Relaxed structures from a DFT study of these cases:
- an O vacancy with added 2 H near the interface of Al2O3 on GaN(0001)
- an O vacancy near the interface of Al2O3 on GaN(0001)

They can include metastable forms and reference structures, such as a clean host or a free molecule. Learned potentials proposed many of the starting structures, and made any amorphous part.

A periodic cell (Al52Ga75H6N75O78, charge +2), relaxed in r2SCAN:
286
Lattice="11.4785 0 0 -0.4415 11.47 0 -0.3313 -0.3754 23.6772" pbc="T T T"
N 7.86 5.502 0.031
N 0.801 10.092 0.039
N 8.74 2.463 0.115
N 2.525 4.008 0.091
N 10.957 4.788 0.135
N 6.964 8.557 0.15
N 6.542 0.176 0.238
N 0.339 1.691 0.199
N 4.754 6.27 0.163
N 3.91 9.365 0.194
N 1.686 7.064 0.255
N 10.049 7.835 0.286
N 9.16 10.892 0.288
Ga 5.166 1.489 0.686
Ga 2.16 2.195 0.715
Ga 7.355 3.743 0.683
Ga 10.475 3.008 0.78
Ga 4.315 4.471 0.757
Ga 1.226 5.247 0.816
Ga 9.575 6.009 0.808
Ga 6.558 6.754 0.779
Ga 3.483 7.572 0.825
Ga 0.345 8.36 0.837
Ga 5.674 9.833 0.837
Ga 2.55 10.629 0.757
Ga 10.97 11.34 0.807
Ga 8.302 0.735 0.858
Ga 8.688 9.086 0.889
N 5.185 1.445 2.674
N 2.112 2.202 2.683
N 10.498 2.973 2.729
N 7.393 3.732 2.681
N 4.307 4.492 2.718
N 6.529 6.789 2.737
N 2.541 10.622 2.717
N 10.953 11.375 2.748
N 8.285 0.694 2.785
N 1.226 5.264 2.754
N 9.607 6.017 2.756
N 3.437 7.563 2.761
N 0.351 8.332 2.771
N 8.72 9.091 2.811
N 5.648 9.856 2.77
Ga 3.432 0.936 3.349
Ga 5.638 3.218 3.341
Ga 6.506 0.186 3.375
Ga 0.351 1.699 3.363
Ga 8.722 2.486 3.377
Ga 2.548 3.977 3.366
Ga 10.937 4.751 3.388
Ga 7.837 5.5 3.367
Ga 4.761 6.273 3.364
Ga 1.671 7.046 3.396
Ga 10.055 7.804 3.393
Ga 6.954 8.57 3.413
Ga 3.87 9.357 3.379
Ga 0.794 10.112 3.406
Ga 9.176 10.885 3.402
N 6.51 0.176 5.329
N 3.42 0.93 5.312
N 0.34 1.691 5.324
N 8.73 2.466 5.338
N 5.636 3.221 5.308
N 2.537 3.981 5.33
N 10.934 4.747 5.344
N 7.84 5.513 5.325
N 4.753 6.287 5.322
N 1.658 7.04 5.346
N 10.053 7.804 5.346
N 3.863 9.352 5.334
N 6.957 8.586 5.36
N 0.779 10.102 5.352
N 9.174 10.879 5.354
Ga 4.311 4.498 5.933
Ga 11.382 -0.089 5.984
Ga 8.277 0.676 5.967
Ga 5.18 1.442 5.952
Ga 2.099 2.195 5.969
Ga 10.5 2.962 5.974
Ga 7.398 3.734 5.958
Ga 1.216 5.257 5.979
Ga 9.604 6.02 5.967
Ga 6.523 6.793 5.954
Ga 3.425 7.563 5.95
Ga 0.336 8.317 5.982
Ga 8.737 9.088 5.975
Ga 5.626 9.867 5.973
Ga 2.54 10.623 5.976
N -0.089 -0.104 7.945
N 8.27 0.662 7.932
N 5.165 1.44 7.909
N 2.09 2.19 7.939
N 10.506 2.951 7.943
N 7.401 3.733 7.922
N 4.31 4.51 7.891
N 9.596 6.013 7.928
N 6.53 6.812 7.909
N 3.412 7.566 7.907
N 0.332 8.305 7.942
N 8.75 9.085 7.934
N 5.617 9.878 7.937
N 2.526 10.617 7.936
N 1.203 5.254 7.957
Ga 8.73 2.442 8.534
Ga 5.622 3.218 8.503
Ga 2.556 3.975 8.521
Ga 4.757 6.308 8.49
Ga 6.968 8.612 8.521
Ga 6.492 0.199 8.58
Ga 3.414 0.92 8.575
Ga 0.333 1.662 8.599
Ga 10.899 4.744 8.575
Ga 7.83 5.526 8.552
Ga 1.662 7.048 8.561
Ga 10.052 7.784 8.575
Ga 3.848 9.345 8.551
Ga 0.776 10.076 8.595
Ga 9.18 10.876 8.569
N 4.769 6.339 10.432
N 8.733 2.441 10.483
N 5.615 3.228 10.454
N 2.586 3.973 10.491
N 7.797 5.529 10.535
N 10.048 7.749 10.542
N 6.977 8.659 10.47
N 3.834 9.339 10.512
N 9.198 10.887 10.524
N 6.447 0.249 10.565
N 3.381 0.91 10.551
N 0.323 1.629 10.597
N 10.874 4.741 10.577
N 1.67 7.018 10.552
N 0.785 10.012 10.566
Ga 7.39 3.707 11.011
Ga 4.361 4.558 11.006
Ga 1.219 5.21 11.01
Ga 2.09 2.206 11.14
Ga 10.471 2.92 11.124
Ga 6.506 6.871 11.078
Ga 3.443 7.553 11.127
Ga 8.766 9.114 11.082
Ga 5.61 9.903 11.063
Ga 8.268 0.663 11.186
Ga 5.085 1.525 11.202
Ga 0.32 8.234 11.223
Ga 2.518 10.59 11.194
Ga 9.526 6.014 11.256
Ga -0.523 11.275 11.262
H 8.326 0.614 12.724
O 4.821 4.802 12.84
H 3.601 7.376 12.753
O 7.329 3.33 12.852
O 1.221 5.03 12.879
O 6.601 7.403 12.881
O 9.078 8.996 12.928
O 5.306 9.904 12.903
O 1.827 2.412 12.981
O 4.603 2.083 13.051
O 10.427 3.013 13.085
O 9.032 6.132 13.143
O -0.231 10.739 13.065
O 2.571 10.786 13.091
O 0.209 7.865 13.16
Al 5.686 3.355 13.665
Al 8.212 7.681 13.672
Al 8.771 2.911 13.847
Al 0.574 3.547 13.776
Al 0.799 6.389 13.937
Al 5.472 8.421 13.909
Al 10.609 9.258 14.025
Al 4.134 10.791 13.986
Al 3.83 5.568 14.094
Al 2.995 2.376 14.338
Al 1.142 11.179 14.266
H 5.899 6.224 14.701
O 8.653 1.375 14.758
O -0.3 5.22 14.827
O 2.379 6.317 14.806
O 5.046 6.709 14.806
Al 9.352 5.735 14.914
O 5.568 0.399 14.965
O 4.019 3.937 14.967
O 6.996 8.603 14.965
O 4.269 9.28 14.999
O 0.449 0.827 15.132
O 8.857 4.057 15.139
O 9.623 7.626 15.111
O 3.11 0.749 15.163
O 6.519 2.996 15.228
O 0.741 9.677 15.213
O 9.496 10.293 15.179
Al 10.181 0.556 15.34
O 1.477 3.135 15.295
Al 7.023 1.166 15.564
O 7.375 5.975 15.682
Al 8.073 9.693 15.965
Al 7.399 4.206 16.312
Al 6.756 7.456 16.409
Al 4.52 0.843 16.472
O 7.288 11.104 16.549
Al 0.699 2.012 16.591
Al -0.202 5.071 16.642
Al 2.299 6.548 16.584
Al 4.063 9.14 16.723
O 10.372 1.477 16.809
Al 4.305 4.034 16.759
O 9.655 5.81 16.9
O 0.612 6.565 16.909
O 2.546 8.255 16.876
Al 0.987 9.235 16.895
Al 9.764 7.601 17.056
O 6.159 1.428 17.171
O 3.833 2.402 17.199
O 8.107 8.349 17.156
O 5.334 7.985 17.341
O 5.895 4.535 17.399
O 3.182 5.281 17.412
O 10.787 8.996 17.427
O 3.994 10.761 17.429
O 0.052 3.567 17.46
O 8.5 3.805 17.745
Al 9.57 2.451 18.005
Al 7.162 0.377 18.071
O 1.56 1.415 18.087
O 1.574 9.918 18.484
O 8.51 1.195 18.741
Al 9.058 5.346 18.689
Al 3.294 2.327 18.91
O 9.739 7.214 18.941
Al 5.065 7.672 19.117
Al 10.294 9.37 19.125
Al 1.553 0.028 19.227
Al 5.884 4.633 19.249
O 5.914 10.805 19.234
O 2.144 3.691 19.315
O -0.613 11.075 19.316
Al 0.325 3.491 19.371
O 10.731 4.977 19.367
Al 2.919 5.332 19.407
O 4.637 6.009 19.426
O 1.683 6.667 19.434
O 3.752 8.835 19.358
O 8.693 10.152 19.358
Al 4.098 10.679 19.37
O 10.577 2.224 19.475
O 3.416 0.631 19.578
O 4.79 3.259 19.649
Al 1.944 8.477 19.64
Al 9.87 0.536 19.696
O 7.543 5.218 19.687
Al -0.184 6.676 19.8
O 6.525 8.112 19.905
Al 7.126 9.714 19.879
O 0.12 8.52 20.055
O 1.596 -0.257 21.141
O 6.735 2.099 21.327
O 0.543 3.653 21.291
O 3.039 5.141 21.306
O 3.978 10.626 21.312
O 9.326 0.647 21.417
O 5.806 4.775 21.49
O 10.773 6.313 21.526
O 2.051 8.669 21.453
O 3.404 2.293 21.568
Al 5.232 2.929 21.564
O 8.971 3.866 21.572
O 7.247 9.769 21.64
Al 3.173 0.472 21.707
Al 7.611 5.138 21.662
O 8.026 6.931 21.712
O 4.833 7.654 21.702
O 10.037 9.274 21.727
Al 0.488 9.612 21.778
Al 8.343 2.145 21.91
Al 2.233 3.646 21.889
Al 10.613 4.52 21.942
Al 6.642 8.079 21.9
Al 4.479 5.901 21.985
Al 3.668 9.015 22.029
Al 9.637 7.532 22.141
Al 8.774 10.49 22.151
H 6.248 -0.227 22.894
H -0.013 1.294 22.854
H 1.354 6.709 22.912
N 5.264 2.87 23.647
N 3.099 0.512 23.665

A periodic cell (Al52Ga75H6N75O78, charge +2), relaxed in r2SCAN:
286
Lattice="11.4785 0 0 -0.4415 11.47 0 -0.3313 -0.3754 23.6772" pbc="T T T"
N 7.855 5.502 0.038
N 0.794 10.095 0.042
N 8.734 2.462 0.116
N 2.52 4.011 0.095
N 10.951 4.791 0.139
N 6.535 0.176 0.24
N 0.333 1.693 0.201
N 4.747 6.27 0.169
N 6.956 8.559 0.155
N 3.899 9.368 0.199
N 1.68 7.066 0.257
N 10.043 7.837 0.288
N 9.154 10.894 0.292
Ga 5.158 1.49 0.684
Ga 2.155 2.198 0.716
Ga 7.35 3.743 0.684
Ga 10.469 3.01 0.78
Ga 4.311 4.473 0.759
Ga 1.222 5.249 0.817
Ga 9.569 6.011 0.81
Ga 6.552 6.756 0.78
Ga 3.478 7.575 0.828
Ga 0.339 8.363 0.837
Ga 5.666 9.833 0.838
Ga 2.542 10.634 0.758
Ga 10.964 11.343 0.809
Ga 8.295 0.736 0.859
Ga 8.681 9.088 0.89
N 5.18 1.447 2.675
N 2.108 2.205 2.686
N 10.495 2.975 2.731
N 7.39 3.734 2.686
N 4.303 4.495 2.723
N 6.525 6.792 2.742
N 2.536 10.627 2.721
N 8.281 0.696 2.787
N 1.222 5.267 2.756
N 9.604 6.02 2.761
N 3.433 7.566 2.766
N 0.348 8.334 2.773
N 8.715 9.094 2.815
N 5.643 9.859 2.775
N 10.948 11.378 2.751
Ga 5.634 3.219 3.34
Ga 6.501 0.189 3.376
Ga 3.428 0.94 3.352
Ga 0.348 1.701 3.364
Ga 8.719 2.487 3.377
Ga 2.544 3.98 3.367
Ga 10.935 4.753 3.388
Ga 7.833 5.503 3.37
Ga 4.758 6.276 3.367
Ga 1.666 7.048 3.397
Ga 10.052 7.808 3.393
Ga 6.949 8.572 3.415
Ga 3.864 9.361 3.38
Ga 0.79 10.115 3.407
Ga 9.171 10.887 3.403
N 6.507 0.181 5.333
N 3.418 0.936 5.318
N 0.34 1.694 5.327
N 8.729 2.467 5.34
N 5.634 3.222 5.308
N 2.535 3.984 5.332
N 10.935 4.749 5.346
N 7.838 5.517 5.332
N 4.752 6.29 5.329
N 1.654 7.042 5.349
N 10.052 7.809 5.348
N 3.86 9.358 5.338
N 6.954 8.589 5.367
N 0.777 10.105 5.355
N 9.171 10.881 5.357
Ga 4.309 4.498 5.931
Ga 3.42 7.569 5.948
Ga 11.38 -0.085 5.986
Ga 8.274 0.679 5.97
Ga 5.179 1.447 5.958
Ga 2.097 2.201 5.975
Ga 10.499 2.964 5.975
Ga 7.396 3.733 5.955
Ga 1.217 5.26 5.985
Ga 9.606 6.023 5.961
Ga 6.52 6.798 5.96
Ga 0.335 8.32 5.985
Ga 8.736 9.091 5.977
Ga 5.623 9.874 5.972
Ga 2.536 10.629 5.978
N -0.091 -0.101 7.947
N 8.269 0.663 7.937
N 5.166 1.45 7.92
N 2.09 2.198 7.948
N 10.507 2.953 7.944
N 7.4 3.729 7.919
N 4.309 4.509 7.89
N 9.605 6.016 7.921
N 6.528 6.816 7.929
N 3.408 7.575 7.906
N 0.334 8.308 7.946
N 8.75 9.088 7.94
N 5.617 9.887 7.94
N 2.523 10.626 7.939
N 1.21 5.258 7.968
Ga 8.733 2.443 8.536
Ga 5.622 3.228 8.516
Ga 2.562 3.98 8.537
Ga 7.846 5.514 8.528
Ga 4.738 6.305 8.476
Ga 6.967 8.63 8.516
Ga 3.846 9.354 8.547
Ga 6.491 0.207 8.589
Ga 3.414 0.927 8.581
Ga 0.334 1.664 8.604
Ga 10.902 4.745 8.576
Ga 1.663 7.053 8.572
Ga 10.056 7.784 8.578
Ga 0.773 10.08 8.599
Ga 9.181 10.88 8.573
N 4.752 6.34 10.426
N 8.739 2.441 10.483
N 5.619 3.25 10.473
N 2.604 3.982 10.513
N 7.815 5.52 10.512
N 10.053 7.747 10.543
N 6.97 8.675 10.494
N 3.831 9.356 10.501
N 9.195 10.886 10.526
N 6.446 0.258 10.58
N 3.387 0.921 10.557
N 0.327 1.627 10.6
N 10.876 4.741 10.57
N 1.683 7.025 10.569
N 0.779 10.014 10.569
Ga 6.517 6.867 10.905
Ga 7.403 3.702 11.025
Ga 1.221 5.214 11.017
Ga 10.479 2.921 11.13
Ga 4.372 4.572 11.061
Ga 3.452 7.581 11.136
Ga 8.777 9.112 11.084
Ga 5.589 9.921 11.09
Ga 8.272 0.666 11.193
Ga 5.086 1.545 11.211
Ga 2.091 2.211 11.151
Ga 0.323 8.235 11.242
Ga 2.51 10.6 11.187
Ga 9.538 6.013 11.264
Ga -0.528 11.273 11.272
H 8.333 0.621 12.729
O 6.542 7.22 12.85
H 3.703 7.5 12.767
O 7.355 3.335 12.867
O 4.947 4.911 12.901
O 1.173 5.016 12.865
O 9.044 8.957 12.92
O 5.25 9.889 12.922
O 4.602 2.153 13.05
O 1.832 2.41 12.986
O 10.44 2.989 13.079
O 9.014 6.104 13.139
O -0.271 10.706 13.072
O 2.533 10.794 13.075
H 6.266 6.34 13.181
O 0.207 7.842 13.164
Al 5.719 3.381 13.712
Al 8.243 7.652 13.736
Al 0.576 3.544 13.786
Al 8.796 2.873 13.86
Al 0.824 6.369 13.943
Al 5.316 8.444 13.986
Al 4.076 10.871 14.015
Al 10.581 9.217 14.056
Al 4.009 5.651 14.247
Al 3.01 2.381 14.337
Al 1.108 11.141 14.258
O 8.67 1.333 14.761
O -0.284 5.209 14.835
O 2.423 6.285 14.783
O 6.971 8.597 14.836
O 5.59 0.444 14.95
Al 9.346 5.694 14.928
O 5.069 6.871 14.949
O 4.092 3.95 14.986
O 4.197 9.397 15.048
O 3.156 0.727 15.129
O 0.449 0.794 15.144
O 9.621 7.616 15.092
O 6.576 2.986 15.243
O 8.942 3.989 15.168
O 0.7 9.64 15.211
O 9.445 10.246 15.2
O 1.501 3.11 15.298
Al 10.176 0.502 15.369
Al 7.049 1.159 15.579
O 7.476 5.922 15.574
Al 7.984 9.632 15.953
Al 6.52 7.296 16.173
Al 7.447 4.207 16.297
Al 4.548 0.849 16.481
Al 0.697 2 16.591
Al 2.34 6.54 16.563
O 7.259 11.072 16.555
Al -0.189 5.08 16.652
O 10.379 1.452 16.821
Al 4.343 4.029 16.781
Al 4.027 9.166 16.764
O 9.673 5.809 16.908
O 0.659 6.552 16.896
O 2.53 8.251 16.872
Al 0.935 9.159 16.89
Al 9.626 7.596 17.061
O 7.949 8.233 17.059
O 6.177 1.432 17.183
O 3.844 2.398 17.196
O 5.295 8.004 17.331
O 5.93 4.584 17.385
O 3.208 5.274 17.412
O 10.722 8.952 17.418
O 0.044 3.558 17.456
O 3.989 10.791 17.465
O 8.507 3.807 17.758
Al 9.584 2.455 18
Al 7.167 0.364 18.079
O 1.572 1.408 18.082
O 1.534 9.894 18.463
O 8.516 1.195 18.732
Al 9.049 5.347 18.698
Al 3.278 2.322 18.902
O 9.687 7.202 18.953
Al 5.066 7.682 19.085
Al 10.28 9.364 19.116
Al 1.544 0.012 19.213
Al 5.886 4.65 19.248
O 2.138 3.692 19.311
O 8.679 10.137 19.337
O 5.915 10.812 19.256
O -0.625 11.068 19.305
Al 0.322 3.496 19.374
O 10.729 4.978 19.366
Al 2.92 5.334 19.406
O 4.636 6.021 19.431
O 1.674 6.661 19.439
O 3.741 8.844 19.359
Al 4.104 10.688 19.39
O 10.582 2.222 19.478
O 3.402 0.63 19.595
O 4.784 3.274 19.63
Al 1.932 8.47 19.634
Al 9.867 0.537 19.691
O 7.542 5.207 19.708
Al -0.203 6.676 19.794
O 6.501 8.111 19.926
Al 7.12 9.703 19.881
O 0.1 8.509 20.046
O 1.582 -0.26 21.137
O 6.727 2.102 21.328
O 0.539 3.656 21.295
O 3.035 5.142 21.308
O 3.971 10.628 21.323
O 9.319 0.644 21.412
O 2.036 8.671 21.45
O 5.796 4.775 21.5
O 10.76 6.312 21.526
O 3.404 2.301 21.569
Al 5.226 2.937 21.56
O 8.968 3.863 21.58
O 7.248 9.766 21.643
Al 3.162 0.476 21.697
Al 7.604 5.137 21.663
O 8.014 6.93 21.722
O 4.818 7.657 21.725
O 10.032 9.276 21.731
Al 0.477 9.613 21.778
Al 8.336 2.144 21.909
Al 2.23 3.65 21.891
Al 10.608 4.521 21.945
Al 6.628 8.079 21.9
Al 4.472 5.905 21.987
Al 3.653 9.014 22.03
Al 9.626 7.532 22.14
Al 8.769 10.491 22.154
H 6.241 -0.228 22.897
H -0.018 1.295 22.857
H 1.349 6.712 22.914
N 3.09 0.516 23.662
N 5.259 2.872 23.653

A periodic cell (Al52Ga75H6N75O78, charge +3, net moment 1 μB), relaxed in r2SCAN:
286
Lattice="11.4785 0 0 -0.4415 11.47 0 -0.3313 -0.3754 23.6772" pbc="T T T"
N 7.857 5.501 0.027
N 0.803 10.089 0.03
N 8.737 2.462 0.109
N 2.522 4.01 0.092
N 10.954 4.789 0.135
N 6.96 8.556 0.145
N 6.541 0.174 0.233
N 0.338 1.69 0.193
N 4.752 6.272 0.159
N 3.907 9.363 0.198
N 1.684 7.063 0.251
N 10.048 7.834 0.276
N 9.161 10.889 0.283
Ga 5.165 1.488 0.682
Ga 2.158 2.195 0.712
Ga 7.355 3.741 0.68
Ga 10.473 3.006 0.775
Ga 4.314 4.472 0.754
Ga 1.224 5.247 0.816
Ga 9.571 6.009 0.805
Ga 6.556 6.754 0.777
Ga 3.479 7.57 0.826
Ga 0.343 8.359 0.831
Ga 5.674 9.832 0.836
Ga 2.547 10.63 0.755
Ga 10.971 11.339 0.802
Ga 8.302 0.733 0.852
Ga 8.686 9.084 0.883
N 5.181 1.444 2.669
N 2.109 2.201 2.679
N 10.495 2.971 2.724
N 7.39 3.732 2.679
N 4.304 4.492 2.716
N 6.524 6.788 2.736
N 2.537 10.622 2.714
N 10.949 11.374 2.743
N 8.282 0.692 2.779
N 1.222 5.263 2.752
N 9.602 6.017 2.753
N 3.433 7.562 2.761
N 0.347 8.331 2.766
N 8.715 9.09 2.806
N 5.644 9.855 2.769
Ga 3.428 0.936 3.344
Ga 5.634 3.216 3.334
Ga 6.503 0.185 3.369
Ga 0.348 1.698 3.356
Ga 8.719 2.484 3.369
Ga 2.544 3.976 3.359
Ga 10.933 4.749 3.381
Ga 7.832 5.5 3.364
Ga 4.758 6.273 3.361
Ga 1.665 7.045 3.39
Ga 10.05 7.804 3.386
Ga 6.95 8.569 3.409
Ga 3.865 9.357 3.373
Ga 0.79 10.111 3.399
Ga 9.172 10.883 3.394
N 6.504 0.176 5.326
N 3.414 0.93 5.31
N 0.335 1.69 5.32
N 8.725 2.464 5.333
N 5.631 3.219 5.303
N 2.532 3.979 5.325
N 10.929 4.745 5.339
N 7.833 5.513 5.328
N 4.748 6.286 5.324
N 1.649 7.038 5.342
N 10.045 7.804 5.342
N 3.857 9.353 5.331
N 0.773 10.101 5.347
N 9.168 10.876 5.349
N 6.95 8.585 5.362
Ga 5.174 1.441 5.944
Ga 7.392 3.729 5.946
Ga 4.304 4.493 5.922
Ga 3.415 7.565 5.937
Ga 11.376 -0.089 5.974
Ga 8.271 0.675 5.957
Ga 2.093 2.195 5.962
Ga 10.495 2.961 5.965
Ga 1.211 5.253 5.97
Ga 9.602 6.019 5.955
Ga 6.516 6.794 5.952
Ga 0.328 8.316 5.972
Ga 8.73 9.088 5.967
Ga 5.618 9.868 5.964
Ga 2.533 10.622 5.968
N -0.098 -0.105 7.938
N 8.262 0.66 7.926
N 5.158 1.442 7.907
N 2.084 2.189 7.938
N 10.5 2.951 7.939
N 7.394 3.725 7.915
N 4.301 4.505 7.886
N 9.596 6.011 7.921
N 6.519 6.814 7.927
N 3.397 7.568 7.897
N 0.32 8.304 7.934
N 8.739 9.085 7.935
N 5.606 9.879 7.938
N 2.518 10.615 7.932
N 1.199 5.247 7.955
Ga 8.726 2.438 8.524
Ga 5.616 3.218 8.496
Ga 2.55 3.972 8.519
Ga 7.835 5.511 8.52
Ga 4.727 6.303 8.461
Ga 1.647 7.044 8.545
Ga 6.958 8.627 8.508
Ga 3.835 9.341 8.541
Ga 6.485 0.203 8.571
Ga 3.408 0.917 8.565
Ga 0.327 1.66 8.587
Ga 10.896 4.741 8.568
Ga 10.043 7.782 8.565
Ga 0.765 10.075 8.581
Ga 9.172 10.878 8.558
N 4.742 6.337 10.424
N 3.379 0.906 10.546
N 8.731 2.437 10.477
N 5.612 3.234 10.457
N 2.59 3.972 10.501
N 7.797 5.52 10.517
N 1.642 7.01 10.537
N 10.03 7.748 10.537
N 6.956 8.674 10.498
N 3.818 9.334 10.511
N 9.184 10.884 10.516
N 6.44 0.254 10.561
N 0.318 1.626 10.588
N 10.867 4.738 10.58
N 0.769 10.009 10.555
Ga 6.501 6.872 10.896
Ga 7.391 3.695 11.005
Ga 4.364 4.559 11.014
Ga 1.214 5.204 11.011
Ga 2.085 2.197 11.128
Ga 10.469 2.915 11.117
Ga 8.763 9.116 11.074
Ga 5.571 9.925 11.065
Ga 8.261 0.662 11.184
Ga 5.079 1.528 11.189
Ga 9.522 6.013 11.246
Ga 3.406 7.548 11.158
Ga 0.306 8.231 11.21
Ga 2.5 10.586 11.179
Ga -0.536 11.273 11.241
H 8.318 0.611 12.722
O 7.346 3.328 12.851
O 4.93 4.874 12.87
O 1.232 5.007 12.888
O 6.531 7.273 12.898
O 9.024 8.979 12.924
O 5.259 9.963 12.919
O 4.598 2.117 13.05
O 1.833 2.385 12.972
O -0.274 10.719 13.048
O 10.44 2.998 13.082
O 8.992 6.114 13.145
O 0.17 7.842 13.145
O 2.53 10.783 13.071
H 6.246 6.385 13.2
Al 5.715 3.36 13.68
Al 8.262 7.662 13.741
Al 8.789 2.896 13.843
Al 0.587 3.512 13.773
Al 0.767 6.37 13.929
Al 5.442 8.58 13.976
Al 10.59 9.242 14.018
Al 4.05 10.922 14.042
Al 3.771 5.521 14.063
Al 1.104 11.142 14.225
Al 3.01 2.35 14.322
O 4.733 6.969 14.69
O 8.674 1.365 14.757
O -0.316 5.213 14.836
O 2.323 6.279 14.836
Al 9.334 5.705 14.921
O 6.997 8.601 14.924
O 5.611 0.451 14.971
O 4.02 3.945 14.952
O 3.186 0.701 15.114
O 0.468 0.8 15.13
O 8.866 4.03 15.145
H 3.98 7.445 15.081
O 9.618 7.618 15.1
O 4.256 9.415 15.086
O 6.528 3.003 15.238
O 0.714 9.645 15.182
O 9.482 10.28 15.171
Al 10.193 0.54 15.339
O 1.501 3.099 15.285
Al 7.061 1.186 15.585
O 7.36 5.97 15.606
Al 8.067 9.693 15.983
Al 7.398 4.217 16.306
Al 6.742 7.414 16.371
Al 4.578 0.874 16.491
Al 0.707 2.002 16.59
Al 2.234 6.526 16.63
O 7.288 11.101 16.564
Al -0.244 5.067 16.657
O 10.387 1.462 16.805
Al 4.312 4.046 16.752
O 2.537 8.245 16.826
Al 4.037 9.194 16.827
O 9.612 5.809 16.888
O 0.549 6.576 16.939
Al 0.96 9.226 16.872
Al 9.754 7.594 17.07
O 8.082 8.319 17.127
O 6.201 1.459 17.193
O 3.845 2.409 17.18
O 5.319 7.963 17.297
O 0.05 3.557 17.443
O 5.898 4.567 17.388
O 3.176 5.278 17.402
O 10.76 9.007 17.412
O 4.012 10.825 17.475
O 8.501 3.801 17.743
Al 9.59 2.456 17.996
Al 7.183 0.388 18.092
O 1.587 1.407 18.068
O 1.571 9.913 18.445
O 8.535 1.206 18.742
Al 9.045 5.342 18.695
Al 3.289 2.328 18.896
O 9.731 7.212 18.933
Al 5.075 7.667 19.096
Al 10.298 9.379 19.122
Al 1.564 0.024 19.215
O 2.141 3.693 19.298
Al 5.881 4.635 19.252
O 10.739 4.985 19.329
O 3.764 8.854 19.273
O 8.697 10.154 19.337
O 5.934 10.82 19.254
O -0.603 11.079 19.306
Al 0.33 3.503 19.374
Al 2.927 5.327 19.415
O 4.636 6.012 19.414
O 1.699 6.671 19.403
Al 4.124 10.71 19.401
O 10.599 2.227 19.468
O 3.414 0.641 19.593
O 4.78 3.266 19.631
Al 1.951 8.482 19.618
Al 9.887 0.545 19.697
O 7.538 5.217 19.687
Al -0.181 6.679 19.782
O 6.528 8.114 19.884
Al 7.139 9.711 19.877
O 0.129 8.517 20.031
O 1.601 -0.266 21.13
O 6.733 2.106 21.315
O 0.545 3.671 21.284
O 3.037 5.145 21.302
O 3.982 10.62 21.308
O 9.33 0.646 21.412
O 2.066 8.67 21.426
O 5.8 4.776 21.481
O 10.771 6.311 21.506
O 3.404 2.302 21.57
Al 5.23 2.932 21.568
O 8.974 3.868 21.564
O 7.26 9.76 21.634
Al 3.17 0.478 21.702
Al 7.608 5.136 21.664
O 8.024 6.929 21.704
O 4.831 7.66 21.684
O 10.045 9.272 21.708
Al 0.495 9.61 21.772
Al 8.341 2.145 21.904
Al 2.232 3.651 21.894
Al 10.612 4.523 21.949
Al 6.643 8.078 21.898
Al 4.478 5.905 21.983
Al 3.669 9.015 22.04
Al 9.636 7.531 22.13
Al 8.783 10.489 22.147
H -0.015 1.292 22.849
H 6.247 -0.23 22.889
H 1.353 6.704 22.908
N 5.263 2.871 23.645
N 3.098 0.512 23.658
